A neutral vacant Ba site (Va(Ba)) in Ba2ScTiO6 in Fm-3m (supercell size: 30 atoms) was studied in DFT (PBEsol), where its electronic density of states near the Fermi level (within about 0.4 eV) equals 0.646 states/eV per atom, its spin polarisation near the Fermi level equals -52.59 %, its total spin moment per cell equals 4.965 Bohr magnetons and its largest atomic spin magnetic moment equals 0.317 Bohr magnetons.
Within DFT (PBEsol), Sc5Ru4Pt in P4/mmm is found to have a C33 of 257.8 GPa, a C44 of 52.84 GPa, a Poisson's ratio (Voigt–Reuss–Hill average) of 0.325, a longitudinal sound velocity vl (polycrystalline) of 5.309 km/s, a transverse sound velocity vt of the polycrystalline aggregate of 2.704 km/s and a Debye temperature (elastic) of 357.2 K.
the NaCuBrI(11-20) surface in P3m1 (6.5 Å slab) was studied in hybrid DFT (HSE06), where its ionization potential (IP) equals 6.34 eV.
Within r²SCAN+D3(BJ), a neutral P-on-Ga antisite (site 7 of 8) in Ga4PAs3 in P3m1 (48-atom cell) is found to have a total spin moment per cell of 0.000 Bohr magnetons and a largest atomic spin magnetic moment of 0.000 Bohr magnetons.
Within SCAN+rVV10, GdAl2Si2 in P-3m1 is found to have an electronic density of states near the Fermi level (within about 0.4 eV) of 0.293 states/eV per atom, a spin polarisation near the Fermi level of 8.01 % and a largest atomic spin magnetic moment of 6.965 Bohr magnetons.
the CrMn2Ga(110) surface in P4/mmm (6.0 Å slab) was studied in DFT (PBEsol) (remark: doubtful), where its work function φ equals 4.82 eV.
A two-dimensional crystal of TiNbSe in P4/nmm (1 monolayer) was studied in HSE06+D3(BJ), where its theoretical band gap equals 0.00 eV.
Within MACE-MPA-0 (machine-learned potential), Cs4BaCaCl4IBr3 in Amm2 is found to have a formation energy of -2.17 eV per atom.
Within DFT (r2SCAN), a neutral vacant Sb site (Va(Sb)) in Sc6Sb2As3Te in C2/m (supercell size: 36 atoms) is found to have an average outward relaxation of the first-neighbor shell around the defect of 0.053 Å and a maximum change in position of a host atom of 0.064 Å.
the VMnRuCo(110) surface in F-43m (8.2 Å slab) was studied in DFT (PBEsol) (remark: doubtful), where its magnetic moment per atom equals 0.93 μ_B/atom.
Within rVV10, a sheet of Sn3GeS4Se4 in Pm (2 layers) is found to have an ionization potential (IP) of 6.09 eV.
Within DFT (r2SCAN), a Cu-on-Ag substitution (Cu(Ag)) (site 2 of 4) in AgAl in Fmm2 (sublattice concentration 1/12) is found to have a unit-cell parameter a of 5.609 Å, a lattice constant b of 5.620 Å, a unit-cell parameter c of 24.68 Å, an average distance from the dopant site to its 12 nearest neighbors of 2.804 Å and a change in average atomic volume of -1.570 %.
The (110) surface of MgPd2Cu in Fm-3m (8.6 Å film) was studied in DFT-LDA, where its electronic density of states near the Fermi level (within about 0.2 eV) equals 0.249 states/eV per atom.
the CoNiCu2(11-20) surface in R-3m (4.9 Å slab) was studied in optB88-vdW, where its electronic density of states near the Fermi level (within about 0.2 eV) equals 1.068 states/eV per atom, its spin polarisation near the Fermi level equals -63.21 % and its largest atomic spin magnetic moment equals 1.810 Bohr magnetons.
Within DFT (r2SCAN), the SrCrMn2F8(100) surface in Cmmm (10.5 Å slab) (remark: not the ground state) is found to have an ionization potential (IP) of 3.80 eV.
Within DFT (r2SCAN), the NbCu2(11-20) surface in P6/mmm (4.2 Å slab) is found to have a work function φ of 4.62 eV.
KBiSTe in R3m was studied in HSE12, where its theoretical band gap equals 2.21 eV.
BaTl2O2 in R-3m was studied in DFT-LDA, where its average volume per atom equals 21.2 Å³/atom.
Within DFT-LDA, a (101) surface slab of HfTiSi (~10 Å thick, indexed on the ordered crystal's axes) is found to have a theoretical band gap of 0.00 eV.
The (001) surface of BaCdS2 in Pnma (20.7 Å film) was studied in DFT (r2SCAN) (remark: doubtful: it includes the strain energy of another functional's geometry), where its surface formation energy equals 0.57 J/m².
Within r²SCAN+D3(BJ), AsOF in P21 is found to have a theoretical largest energy gap near the Fermi level of 4.558 eV and a theoretical E_LUMO − E_HOMO of 4.558 eV.
the NaNpCO5(100) surface in Pmn21 (7.3 Å slab) was studied in HISS, where its largest atomic spin magnetic moment equals 1.543 Bohr magnetons.
Within hybrid DFT (HSE06), MnAg4Au4Cu2 in Cm is found to have a theoretical band gap of 0.00 eV.
Within DFT-LDA, a Ti-on-Al substitution (Ti(Al)) (site 3 of 7) in GaAl7Sb8 in P3m1 (sublattice concentration 1/21) (remark: doubtful: it includes the strain energy of another functional's geometry) is found to have a ΔE_sub of 1.36 eV.